DFT results

Task: estimate the r2SCAN result for RbBe4P3 (space group P4/mmm).
Answer: formation enthalpy -0.47 eV atom⁻¹